Computed values

Within r²SCAN, rhombohedral tantalum chromium carbide (Ta2Cr2C3) (R-3m, #166) is found to have a net magnetization of 0.00 μB/atom.

Within r²SCAN, trigonal bismuth indium telluride (BiInTe) (P-3m1, #164) is found to have a V/N of 38.1 A^3/atom.

Within r²SCAN, MnPd2Cu5 (Pbam) is found to have a net magnetization of 0.00 μB/atom.

Within HSE, Pt3GeC32S16F48 (P-1) is found to have a calculated bandgap energy of 1.09 eV.

Within r²SCAN, Bi12In3WO28 (P1) is found to have a bulk modulus B of 92 GPa.

Within HSE, orthorhombic barium silver telluride (BaAg2Te2) (Pnma, #62) is found to have a calculated bandgap energy of 1.47 eV.

monoclinic scandium selenide (ScSe3) (P2_1/m, #11) was studied in vdW-DF-cx, where its V/N equals 22.6 A^3/atom.

The (01-12) surface of rhombohedral Ca8Pt7SiF48 (R-3, #148) was studied in r²SCAN, where its γ_surf equals 0.38 J/m2.

rhombohedral barium calcium vanadium oxide (BaCa2V2O8) (R-3, #148) (ion: H, by: interstitial, directions: 3) was studied in a search for hops corrected in HSE06 (with a learned potential, which alone relaxed some or all structures), where its 3D migration barrier of interstitial H (HSE06) equals 0.525 eV.

Within r²SCAN, the (10-11) surface of TiO (P-62m) is found to have a CO adsorption energy (r2SCAN) of -2.422 eV.

Within r²SCAN, monoclinic gadolinium bismuth oxide (Gd3BiO3) (C2/m, #12) is found to have an E_f of -2.97 eV per atom.

Within r²SCAN, tetragonal Co-Ga-Al compound Co11Ga24Al (I4/mmm, #139) (remark: the magnetic order is undecided) is found to have a net magnetization of 0.09 μB/atom.

monoclinic Th-Ru compound Th2Ru (C2/m, #12) was studied in r²SCAN, where its net magnetization equals 0.00 μB/atom.

In experiments on SiO2 (amorphous), the mean surface energy is 0.259 J/m² (296 K, surface enthalpy, dried precipitated silica gel, heat of solution calorimetry). Within r²SCAN, the (0 0 1) surface of orthorhombic SiO2 (silica) (Ibam, #72) is found to have a γ_surf of 2.00 J/m2.

Within r²SCAN, the (0 0 1) surface of tetragonal ErZnAsO (P4/nmm, #129) is found to have a γ_surf of 0.81 J/m2.

Within r²SCAN, Ba2ScInO5 (Ima2) is found to have an E_f of -2.88 eV per atom.

Within HSE, cubic BaSrMgTeO6 (F-43m, #216) (remark: without LO-TO splitting) is found to have a highest-frequency Γ mode without LO–TO splitting of 774 cm⁻¹.

Within r²SCAN, monoclinic Cs8Cd7In8MoF48 (Cm, #8) (remark: the magnetic order is undecided) is found to have a maximum atomic magnetic moment μ_max of 1.69 μ_B, a magnetization of 0.03 T, a modulus of the electron spin polarization P(EF) of 1 % and a lowest energy among non-FM spin configurations, referenced to FM of 0.0 meV per magnetic atom.

orthorhombic Ni-Ru compound NiRu5 (Amm2, #38) was studied in r²SCAN, where its net magnetization equals 0.00 μB/atom.

Within the study of doping limits (r²SCAN+rVV10, against HSE06's band edges), NdAsTe (Pnma) is found to have an n-type doping limit below the CBM of -0.65 eV, a p-type Fermi-level pinning energy above the valence-band maximum of -0.60 eV and a lower of the two doping limits, each measured into the gap from its band edge of -0.65 eV.

Within r²SCAN, against HSE06's band edges, a Mg self-interstitial in trigonal calcium magnesium oxide (Ca2MgO3) (P-3m1, #164) is found to have a min(ET − EV, EC − ET) for the deepest defect level of 0.64 eV.

Within optB86b-vdW, 1T-silicon ditelluride is found to have a V/N of 27.7 A^3/atom.

Within r²SCAN, hexagonal Nd-Pt-Al compound NdPt3Al2 (P6/mmm, #191) (remark: 4f levels left out) is found to have a calculated bandgap energy of 0.00 eV.

Within r²SCAN, the (1 0 1) surface of tetragonal Hf-In compound HfIn (P4/mmm, #123) (remark: on (101), next to Hf) is found to have a r2SCAN E_act for H2O_ads dissociation of 0.42 eV, a r²SCAN co-adsorption energy of adjacent H2O fragments of -2.49 eV and a r²SCAN transition state energy for dissociative chemisorption of H2O of -0.395 eV.